DFT results

Calculations on B2NAs (P-4m2) (-0.5% [001] uniaxial strain) with GFN1-xTB (tight binding) yield a V/N of 9.5 A^3/atom.

Calculations on a sheet of BAs with PBEsol yield a wavenumber of the lowest-lying optical phonon at the Brillouin zone centre (negative if imaginary) of 195.2 cm^-1.

With PBE, we obtain for GeBi2Te4 (R-3m) (under biaxial strain of -2% in the (0001) plane) a calculated lowest direct band-gap energy E_dir of 0.668 eV. When unstrained GeBi2Te4 (R-3m) is measured, the band gap is 0.18 eV.

Calculations on CuSn4 (I4/mmm) with LAK yield a calculated E_gap of 0.00 eV.

With LDA, we obtain for CdHgSe2 (P3m1) a wavenumber of the lowest-lying optical phonon at the Brillouin zone centre (negative if imaginary) of 22.39 cm^-1.

Calculations on VTaO4 (Cmmm) (-1.2% [001] uniaxial strain) with PET-OMat-S (machine-learned potential) yield a V/N of 11.5 A^3/atom.

With HSE06@PBE, we obtain for SnSiO4 (P2) (at 4.5 GPa) a calculated lowest direct band-gap energy E_dir of 4.016 eV.

Calculations on NaAg4Bi2 (R-3m) with SevenNet-0 (machine-learned potential) yield a V/N of 24.2 A^3/atom.

Calculations on GaAlP2 (P3m1) with WC yield a V/N of 20.4 A^3/atom.

Calculations on PHF2 (P212121) (-0.75% biaxial strain in the (001) plane) with HSE06@PBE yield a calculated lowest direct band-gap energy E_dir of 4.202 eV.

With PBE, we obtain for Hf3Zr2N5 (R-3m) (-3% uniaxial strain along [010]) a unit-cell parameter a of 3.216 Å, a cell length c of 39.91 Å, a ρ_calc of 11.19 g/cm3, a mean NN distance of 2.249 Å, a shortest Hf–X distance (X in the first shell) of 2.229 Å and a d_max from Hf to its first coordination shell of 2.282 Å.

Calculations on a sheet of WMoTe4 (+1.2% biaxial strain in its plane) with PBE+rVV10L yield a hole effective mass mh* harmonically averaged over directions of 0.514 m0.